DFT results

* hydroxylated α-Al2O3(0001) slab bearing 15.3 bridging OH per square nanometer of surface, band of the Al-O stretch of OH bonded to two Al (the higher in wavenumber of 2 such; one mode per cell) at the reacting site after the step O-SiMe3* + TiCl4 → O-TiCl3* + SiMe3Cl (earlier: SiMe3(NMe2) binds at O-H and loses NMe2 as HNMe2), simulation cell of 1.4 nm²: PBEsol (remark: not checked against measurements; the product may have lower forms; less sure, as it couples to atoms that were held) out-of-plane IR intensity per cell 2.0 km/mol
* amorphous InGaZnO_x (In/Ga/Zn molar ratio 1/1/2), O atom (bonded to 1 Ga and 2 Zn; 3.65 Å from the defect) at an O vacancy holding one H (charge +1; as H on metal; the missing O was bonded to 1 Ga and 2 Zn; nearest metals Ga at 1.9 Å, Zn at 1.9 Å, Zn at 2.5 Å, Ga at 3.3 Å and Zn at 3.4 Å): r2SCAN (remark: not checked against measurements; a learned potential made the glass; without the cell's charged background, about 0.2 eV higher per unit of positive charge; with the core hole its sign may differ) initial-state O 1s binding energy relative to the average for oxygen in the defect-free film -0.26 eV, initial-state oxygen 1s core-electron binding energy minus that of the same atom without the defect 0.08 eV
* the reactant complex of the gas-phase oxidative addition Ru(acac)2(CO) + HI → RuH(acac)2I(CO), singlet; acac: acetylacetonate: ωB97X-D3(BJ) I-H bond length (bond that breaks during the reaction) 1.61 Å, I-H Mayer bond order (bond broken by the reaction) 0.95, ruthenium–iodine distance for the bond that the reaction forms 2.65 Å, MBO of the Ru–I bond that forms in the reaction 0.61, ruthenium–hydrogen distance for the bond that the reaction forms 3.25 Å, MBO of the Ru–H bond that forms in the reaction 0.00
* Al(dmap)I2 adsorbed on Al-terminated Ni2Al3(10-11), dmap: 1-dimethylamino-2-propoxide: r2SCAN+rVV10//rev-vdW-DF2 (remark: the same calculation in rev-vdW-DF2 missed its lab check; some starts fell apart, so it may be short-lived) adsorption energy ΔE_ads (exothermic negative) -2.10 eV, energy of formation with respect to Al(s), CH4(g), H2O(g), NH3(g), HI(g) and H2(g) -0.98 eV
* short-circuited Ru(0001)/ZrO2(111)/Ru(0001) capacitor with a polar Pca2_1 film, 6 cation planes thick, hcp Ru strained to fit the film, abrupt single-domain model, polarization counted from cubic fluorite, with 1/2 F added for each outermost cation at its top interface, polarized away from the top interface: RPBE on r2SCAN+rVV10 geometries (remark: not checked against measurements) through-thickness electric field in the film (positive along P, negative against it) 1.4 MV/cm
* additional platinum atom in the amorphous Si2N2O matrix, charge +3 e, most stable site in each amorphous cell, cell-averaged: r2SCAN (remark: a learned potential made the glass; charge or spin leaves the guest in some cells; the guest binds to a flaw of the glass in some cells) net Bader charge of Pt 0.83 e, total spin magnetic moment 1 μ_B
* fluorinated monoclinic HfO2(001), with 7.6 bridging F per nm², surface O atom (bonded to 2 Hf, and to O of the adsorbate; level with the adsorbate-free surface's top heavy atom) beside adsorbed atomic O, coverage 0.95 per nm²: HSE06 ΔSCF on r2SCAN+rVV10 geometries (remark: its lab check passed, but had no case like this; one of several forms of this termination; the surface is metastable, as it has a lower form; less sure, as electrons probably drifted into a level that the hole pulls down) O 1s binding energy (referenced to the vacuum level of the adsorbate-free surface, calibrated to one measured line) 538.36 eV, O 1s chemical shift referenced to the substrate's own O 1s line 1.88 eV
* amorphous In-Zn oxide (In:Zn = 1:5), Zn atom (bonded to 4 O at 1.92 to 2.06 Å), defect-free, quenched sample 5: r2SCAN (remark: such values missed their lab check; a learned potential made the glass) nuclear quadrupole coupling constant C_Q of ⁶⁷Zn -17.6 MHz, asymmetry parameter η of the electric field gradient tensor 0.40
* SiN(C(CH3)(NCH3))(CH3) adsorbed on Ni/Si-terminated NiSi(010) (axes b < a < c): r2SCAN+rVV10//rev-vdW-DF2 (remark: the same calculation in rev-vdW-DF2 missed its lab check) E_form using CH4, NH3, SiH4 and H2 gases as references 2.48 eV
* a-SiO2 terminated by OH at an areal density of 4.1 nm⁻², gain peak (mostly the O-C stretch of CH3 bonded to O; the lower in wavenumber of 2 such) in the infrared difference spectrum (after less before, reacting groups only, field normal to the surface, 20 cm-1 line width) of the step O-H* + O-Hf(OMe)3* → (O)2Hf(OMe)2* + MeOH (earlier: Hf(OMe)4 monomer binds at O-H and loses OMe as MeOH), simulation cell of 1.5 nm²: r2SCAN+rVV10 (remark: not checked against measurements; one small patch, and a learned potential made the glass; the product may have lower forms) increase in infrared intensity per cell (equivalent single line of the same height) 160 km/mol
* chromium-doped GaN, rocksalt phase, doping level 4.17% of cation sites, stress-free, Ga46Cr2N48 SQS supercell, one configuration: r2SCAN+rVV10 (remark: this method missed its lab check) relative energy (wurtzite phase = 0) 782.1 meV per formula unit
* RhCp(CO)2 adsorbed on Rh(211) precovered with 7.3 CO per nm², A = 1.78 nm²: r2SCAN+rVV10//rev-vdW-DF2 (remark: the same calculation in rev-vdW-DF2 missed its lab check on clean surfaces; the slab's lower magnetic state isn't used) adsorption energy ΔE_ads (exothermic negative) -4.11 eV